First-principles data

LiRh2As in Fm-3m, at 6 GPa by optB88-vdW (remark: without LO-TO splitting) -> top zone-centre optical mode 436 1/cm
Ag2PbO2 in C2/c, -1.5% biaxial strain in the (001) plane by CHGNet 0.3.0 (machine-learned potential) -> strain energy E_s 0.802 meV atom⁻¹, average in-plane stress (σ_xx + σ_yy)/2 (tensile > 0) -0.440 GPa
intermetallic TiTaNb₂Ru₄ in Amm2, No. 38 by DFT (PBE) (remark: doubtful: it includes the strain energy of another functional's geometry) -> E_f -0.35 eV/atom
Tl2ClI in Amm2, -1.5% uniaxial strain along [100] by GLLB-SC -> electron band mass 0.38 m₀
PtSSe in P-3m1, P-3m1 order with 25% unlike pairs by DFT-LDA (remark: doubtful: it includes the strain energy of another functional's geometry) -> relative energy taking the P3m1 atomic ordering with 25% unlike-species pairs as zero 4.998 meV atom⁻¹
CsTi2CP in P4mm by PET-MAD-S 1.6 (machine-learned potential) -> G_Hill 9.99 GPa, VRH-averaged elastic modulus E 27.90 GPa, second-order elastic constant C11 101.2 GPa, second-order elastic constant C12 55.76 GPa, second-order elastic constant C13 13.36 GPa, second-order elastic constant C33 64.69 GPa
SiC₃O₈ in C2, No. 5 by SevenNet-l3i5 (machine-learned potential) -> lowest optical phonon frequency at Γ (imaginary shown as negative) 86.02 1/cm
tetragonal PbTiO₃ in P4mm, No. 99, -1.2% (110) biaxial strain by HSE06 hybrid DFT (remark: doubtful: it includes the strain energy of another functional's geometry) -> strain energy E_s -1.364 meV atom⁻¹
copper indium aluminum oxide Cu₂InAlO₄ in P2/m, No. 10 by mBJ -> calculated direct gap E_g,dir 1.442 eV
Cd2SSe in R-3m, -0.8% biaxial strain in the (0001) plane by DFT (PBEsol) (remark: doubtful: the average over energy may be far from the value at the Fermi level itself, and can even change the other way) -> density of states within about 0.2 eV of the Fermi energy 0.130 states/eV per atom
B₃PAsSb in P3m1, No. 156 by r2SCAN meta-GGA -> calculated direct gap E_g,dir 1.604 eV
IrCoSi2 in P21 by SCAN (remark: doubtful: it includes the strain energy of another functional's geometry) -> E_f -0.59 eV/atom
perovskite KZnF₃, -0.75% axial strain in the [001] direction by DFT (PBE) -> strain energy E_s 0.385 meV atom⁻¹, stress along the uniaxial loading direction (positive for tension) -0.720 GPa
Ba2NI in R-3m by SevenNet-0 (machine-learned potential) -> G_Hill 14.41 GPa, VRH-averaged elastic modulus E 38.18 GPa, second-order elastic constant C11 52.39 GPa, second-order elastic constant C12 27.36 GPa, second-order elastic constant C13 26.70 GPa, second-order elastic constant C33 62.22 GPa
GeAl₂ in P3̄m1, No. 164 by DFT (PBEsol) (remark: without LO-TO splitting) -> top zone-centre optical mode 296 1/cm
WGeO₄ in Pmn2₁, No. 31 by CHGNet 0.3.0 (machine-learned potential) (remark: doubtful: it relaxed to a cell whose proportions differ from the given one's by over 8%) -> volume per atom 11.1 Å^3/atom